Computed values

[PBEsol on HSE06 geometries] SiO2 on Si(001) under 1.5% biaxial compression, mean line of the regular Si atoms inside the amorphous SiO2 in a stack (remark: one small model of the interface; the frozen core made Si's shifts 12% too large in test molecules): 1σ site-to-site variation in initial-state ΔBE(Si 2p) = 0.21 eV